First-principles data

- amorphous gallium-zinc oxide (1:2 Ga:Zn), Ga atom (bonded to 4 O; 2.66 Å from the defect) at interstitial H (charge -1; as a hydroxyl; nearest metals Ga at 2.3 Å, Zn at 2.4 Å, Ga at 2.6 Å, Ga at 2.7 Å and Zn at 2.8 Å): HSE06 on r2SCAN geometries (remark: such values missed their lab check; a learned potential made the glass; it may ionize in a larger cell; metals trap two of the electrons, and in HSE06 such forms are almost never as stable as charge +1) ⁷¹Ga quadrupolar coupling constant C_Q -21.3 MHz
- amorphous In-Ga-Zn oxide (In:Ga:Zn = 3:2:1), O atom (neighbours Ga at 2.00 Å (which has 6 O), Zn at 2.02 Å (4 O), In at 2.19 Å (5 O), In at 2.35 Å (5 O)), defect-free, quenched sample 2, 1 eV broadening, energy scale calibrated to ZnO's measured peak: r2SCAN with half a core hole (remark: not checked against measurements; a learned potential made the glass) O K-edge absorption cross section at the 1st of 2 peaks 0.64 Mb, σ_peak (O K-edge, 2nd of 2 peaks) 1.25 Mb
- single rhenium atom on the (100) face of iridium: transition-state theory on PBEsol with r2SCAN+rVV10's prefactor (remark: the same calculation in r2SCAN+rVV10 missed its lab check on barriers) hopping rate per path in the easiest direction at 25 °C 6.4e-16 s⁻¹, hopping rate per path in the easiest direction at 100 °C 2.3e-10 s⁻¹, hopping rate per path in the easiest direction at 250 °C 0.00049 s⁻¹, hopping rate per path in the easiest direction at 400 °C 1.6 s⁻¹
- excess V atom in non-crystalline Ni50Zr50, relaxed from the largest voids, mean over sites: PBEsol on r2SCAN geometries (remark: the same calculation in r2SCAN missed its lab check; a learned potential made the glass; single hops understate the barrier to diffusion) minimum migration energy for one hop 0.84 eV
- inward O diffusion at the C54 TiSi2(131) surface with Si/Ti termination, axes a < b < c, the most weakly bound atom of an adsorbed layer of 5.4 O atoms/nm² (4 per cell), with the others left on the surface, from its most stable site up to 2.15 Å deep to that 2.15 to 4.3 Å deep: r2SCAN+rVV10 on rescaled rev-vdW-DF2 geometries (remark: not checked against measurements; metastable, as a structure with another adatom moved lies lower) overall energy barrier without zero-point correction 0.90 eV
- the gas-phase dissociative electron attachment e⁻ + SbMe2Ph → SbMePh + CH3⁻: PBE0-D3(BJ)//ωB97X-D3(BJ) (remark: not checked against measurements) E_th (thermochemical, 0 K) 2.48 eV
- Ru atom at an interstitial site inside a suspended 2H-WS2 monolayer: r2SCAN+rVV10 + spin-orbit coupling (remark: the same atoms are lower as another defect; its charges may be different centres; such values missed their lab check) charge-state transition level (+1/0) referenced to the VBM 0.15 eV, charge-state transition level (+1/0) under the CBM 1.56 eV, ε(+1/0) − E_vac -5.57 eV, charge-state transition level (0/-1) referenced to the VBM 2.03 eV, charge-state transition level (0/-1) under the CBM -0.32 eV, ε(0/-1) − E_vac -3.69 eV
- beta-Ga2O3 (space group C2/m, No. 12), C-on-O substitution adjacent to H at an interstitial site, on the O site with 3 Ga neighbours at a mean 1.91 Å, net spin 0 μB at charge +1 and 1 μB at charge 0, in a metastable form at charge +1: HISS (remark: a lower electronic state was found; one charge is never the lowest (negative U); such values missed their lab check) optical ionization energy (vertical) for electron detrapping from charge 0 4.87 eV
- Ru diffusion in the Mo bulk: DFT-PBEsol (remark: the same calculation in r2SCAN missed its lab check) Q = E_f + E_m (E_f = 0 if no defect must form) 3.76 eV
- c-Si, In on a lattice site adjacent to Co at an interstitial site, charge 0, spin 1, about C3v symmetry, nucleus: Si with 4 Si at 2.35 to 2.36 Å, 4.52 Å from the atom with the most spin, mean of 3 alike: hybrid DFT (HSE06) (remark: the isotropic part lacks core polarization) ²⁹Si HFC A_xx (principal value of smallest magnitude) -3.42 MHz, intermediate-magnitude principal value of the ²⁹Si hyperfine tensor -3.55 MHz, largest-magnitude principal value of the ²⁹Si hyperfine tensor -4.86 MHz
- the aqueous oxidation of the Si-Si bond of SiH2(SiH3)-SiH3 (a cluster model of silicon) by HO2⁻, 4 further explicit waters, etchant at 1 mol/L, multistep oxidation: ωB97M-V/SMD//B3LYP-D4 (remark: this method missed its lab check) maximum Gibbs energy rise from the reactants or any minimum to a later transition state at 25 °C 51.8 kJ mol⁻¹, log10 k (Eyring, per bond, k in s⁻¹, 25 °C, 1 M etchant) 3.7, log10 of the dilute-limit bimolecular TST rate constant per bond in M⁻¹ s⁻¹ at 25 °C 3.7
- initially bare Ge(100), with buckled dimers (p(2×2)), after adsorbing 9.4 I per nm², reaction 1/2 I2(g) → I(surface), 1.28 nm² cell: r2SCAN+rVV10 (remark: this method missed its lab check on metals; a rebuilt layer, which a real surface needn't reach) integral reaction energy at this coverage, averaged from zero coverage -1.15 eV, ΔE_r averaged over the coverage interval starting at 7.8 nm⁻² and ending at this coverage -0.48 eV
- silanol-terminated SiO2 (α-cristobalite, (101) face) with 4.9 single ≡Si–OH sites per nm², C atom (in C5H5FeO3; bonded to H, O and 2 C; one of 2 alike) of the adsorbed product of the step O-Fe(C5H5)* + O3 → O-Fe(C5H5O3)* (earlier: FeCp2 binds at O-H and loses Cp as CpH), coverage 0.61 per nm²: r2SCAN+rVV10 (remark: the product may have lower forms) internuclear distance of the carbon-hydrogen bond 1.09 Å, internuclear distance of the carbon-oxygen bond 1.44 Å, min. C-C bond distance 1.51 Å, maximum C–C bond length 1.56 Å, Δz above the uppermost heavy atom of the adsorbate-free surface 1.4 Å
- ZrN (space group Fm-3m), (111) surface, 15.9 Å slab, with a stepped cut in a cell of 6.49 × 6.49 Å at 60°, on one of the slab's two faces, for the Zr atom 2.40 Å below the outermost atom: DFT (r2SCAN) (remark: r2SCAN probably overstates the clean faces' magnetism) net Bader charge 1.73 e, shortest Zr-N interatomic distance 2.234 Å, atomic magnetic moment 0.03 Bohr magnetons
- aqueous cleavage of the In-O bond of [In(OH)3-OSi(OH)3]⁻ (a cluster model of a silicate of In) by H2O2 (keeping its O-O bond), 3 further explicit waters, etchant at 1 mol/L, an alternative to the lowest path found, a path on which the metal first binds the new group: r2SCAN-D4/SMD//B3LYP-D4 (remark: this method missed its lab check; the metal has fewer neighbors than in many solids, so may react far more easily than its film; the metal may hold too few waters; ωB97M-V's barriers on metals are below measured ones; forms with a further bridge, which can be much lower, were left out) maximum Gibbs energy rise from the reactants or any minimum to a later transition state at 25 °C 27.1 kJ mol⁻¹
- TiN(111) with a complete NH monolayer at the would-be N positions, B atom (bonded to 3 F, and to N of the surface) of intact adsorbed BF3, coverage 1.08 per nm²: PBEsol ΔSCF on r2SCAN+rVV10 geometries (remark: not checked against measurements; an idealized termination) B 1s BE shift from B with 3 bonded F neighbors in BF3 vapor (WF of the adsorbate-free surface added) -7.02 eV
- interstitial O near the interface of amorphous HfO2 on amorphous Al2O3, 1.8 Å into the amorphous HfO2 from interface 1, bonded to 2 Al + 1 O at charge +2, bonded to 4 Al at charge -2: hybrid DFT (HSE06) (remark: one site in one model; the defect moves or rebonds away from this site; its depth differs with its charge) net spin polarization N↑ − N↓ in charge state +2 0.00 Bohr magnetons, shortest bond distance from the O atom, to a neighboring O, charge state +2 1.485 Å, intrinsic atomic orbital (IAO) partial charge of O in charge state +2 -0.43 e
- amorphous indium gallium zinc oxide with an atomic ratio of In:Ga:Zn = 2:3:1, In atom (with a share of the trapped electrons; neighbours O at 2.09, 2.16, 2.31 and 2.54 Å; nearest metal In at 2.83 Å; 4.63 Å from the defect) at interstitial H (charge -1; as a hydroxyl; nearest metals In at 2.6 Å, Ga at 2.6 Å, In at 2.7 Å, Ga at 2.8 Å and In at 2.8 Å): LAK ΔSCF on r2SCAN geometries (remark: not checked against measurements; a learned potential made the glass; metals trap two of the electrons, and in HSE06 such forms are almost never as stable as charge +1; includes a lasting rearrangement of the glass; without the cell's charged background, about 0.2 eV higher per unit of positive charge) In 3d core-level binding energy shift relative to the In average in the defect-free film -0.09 eV
- cleavage of CF3C(O)CHC(CF)O* into CF2C(O)CHC(CF)O* and F* on Al/Cu-terminated η2-CuAl(001) (setting with b shortest and a longest): harmonic transition-state theory on optB88-vdW//rev-vdW-DF2 (remark: the same calculation in rev-vdW-DF2 missed its lab check on barriers) log10(k_1/s⁻¹), forward step, T = 200 °C 10.4, log10(k_1/s⁻¹), forward step, T = 300 °C 10.7, log10(k_1/s⁻¹), forward step, T = 400 °C 11.0, common logarithm of the rate constant of the back reaction in s⁻¹ per site, at 300 °C and unit coverages -4.5
- heavily C-doped AlN (P6₃mc) at a doping level of 6.7×10²⁰ cm⁻³ (1.39% of Al replaced), periodic array of neutral dopants, at the undoped r2SCAN lattice, site symmetry m, no spin-orbit coupling: LAK on r2SCAN geometries (remark: not checked against measurements; another form is close in energy, and other methods may prefer it) CBM weight on C 6.7 %, conduction band edge spin splitting (minority minus majority) 0.142 eV
- reaction Ru(Me-amd)2* + O* → Ru(CH3NC(CH3)NCH2)(Me-amd)* + OH* on Ru(10-15), Me-amd: N,N'-dimethylacetamidinate: rev-vdW-DF2 (remark: the barrier may be far too high, as the path may not begin at the reactant's lowest pose) length of the breaking C-H bond in the transition state 1.55 Å, length of the forming H-O bond in the transition state 1.15 Å, absolute value of the transition-state imaginary frequency, frozen slab 1254 cm^-1, Bader charge on the adsorbate in the transition state (net) -1.33 e, ΔE_ZPE‡ for the forward reaction -0.15 eV
- Si dangling bond (backed by two Si and one Ge) with B in place of the Si near the interface of SiO2 on Si0.5Ge0.5(001) strained to Si, 0.8 Å into the Si0.5Ge0.5 from interface 2: hybrid DFT (HSE06) (remark: one site in one model; shallow levels aren't counted) lowest-energy charge state with the Fermi level at the Si0.5Ge0.5 valence band edge 0.00 e, q(E_F = E_CBM), Si0.5Ge0.5 -1 e
- ZrSiO4 (space group I41/amd), F on O's site next to La on Zr's site, charge 0, atom: O with 1 Si at 1.60 Å, 1 Zr at 2.17 Å and 1 La at 2.31 Å, 2.3 Å from the defect: HSE06 ΔSCF on r2SCAN geometries (remark: such values missed their lab check) ΔE_B(O 1s) relative to the perfect crystal -0.39 eV
- amorphous indium gallium zinc oxide with an atomic ratio of In:Ga:Zn = 2:1:3, O atom (neighbours Zn at 1.98 Å (which has 4 O), Zn at 2.00 Å (5 O), Zn at 2.08 Å (4 O), In at 2.18 Å (5 O); 2.71 Å from the defect) at an O vacancy (charge +2; the missing O was bonded to 2 In and 1 Zn; nearest metals Zn at 2.3 Å, In at 2.3 Å, In at 2.8 Å, In at 3.1 Å and In at 3.2 Å): r2SCAN with a full core hole (remark: such values missed their lab check; a learned potential made the glass) oxygen K-edge absorption threshold shift ΔE relative to the same atom in the absence of the defect -0.33 eV, O K-edge XAS spectral centroid relative to that of the same atom in the absence of the defect 0.13 eV